| Crystal | System | Theory | Remark | Result |
|---|---|---|---|---|
| 4H-silicon carbide | aluminum–fluorine complex (Al_Si–F_i), 4H polytype, charge -1, spin 1/2, on the hexagonal site of Si, about C1 symmetry, nucleus: F with 1 Al at 1.77 Å and 1 Si at 1.83 Å, part of the defect, 2.21 Å from the atom with the most spin | PBEsol on HSE06 geometries | this charge is never the stable one; in a test radical the isotropic part was over 25% off the all-electron value | a_iso(¹⁹F) 118 MHz; anisotropic ¹⁹F hyperfine constant b (A∥ = a + 2b) 120 MHz |
| wurtzite gallium nitride | iron–fluorine complex (Fe_Ga–F_i), charge -1, spin 5/2, about Cs symmetry, nucleus: F with 1 Fe at 1.95 Å and 2 Ga at 1.99 Å, part of the defect, 1.95 Å from the atom with the most spin | PBEsol on HSE06 geometries | in a test radical the isotropic part was over 25% off the all-electron value | a_iso(¹⁹F) 66.7 MHz; anisotropic ¹⁹F hyperfine constant b (A∥ = a + 2b) 27.8 MHz |
| α-alumina | calcium–fluorine complex (Ca_Al–F_O), charge +2, spin 1, about C1 symmetry, nucleus: F with 2 Al at 1.84 to 2.01 Å and 1 Ca at 2.10 Å, part of the defect, 5.7 Å from the atom with the most spin | DD-PBE0 on HSE06 geometries | - | a_iso(¹⁹F) -0.62 MHz; anisotropic ¹⁹F hyperfine constant b (A∥ = a + 2b) 0.61 MHz; net unpaired spin inside the atomic Voronoi polyhedron 0.000 electrons |
| hafnon (hafnium silicate) | fluorine–phosphorus complex (F_O–P_Si), charge -1, spin 1/2, about C1 symmetry, nucleus: F with 2 Hf at 2.06 to 2.21 Å and 1 O at 2.36 Å, part of the defect, 2.65 Å from the atom with the most spin | PBEsol on HSE06 geometries | this charge is never the stable one; in a test radical the isotropic part was over 25% off the all-electron value | a_iso(¹⁹F) 192 MHz; anisotropic ¹⁹F hyperfine constant b (A∥ = a + 2b) 17.4 MHz |